DFT results

[DFT (PBEsol)] tetragonal HfO2:In,Nb (P42/nmc, 12.5% In and 12.5% Nb relative to all cations), stress-free, one quasi-random Hf24In4Nb4O64 cell (remark: the same calculation in r2SCAN+rVV10 missed its lab check; the tetragonal cell is distorted, and is tetragonal only on average): total energy difference with respect to the polar Pca2_1 polymorph = 46.1 meV per formula unit
[DFT (LDA)] substoichiometric antipolar Pbca ZrO2 missing 1.56% of its oxygen atoms, with the vacancies uncompensated, stress-free, Zr32O63 cell (remark: not checked against measurements): total energy difference with respect to the polar Pca2_1 polymorph = -14.7 meV per formula unit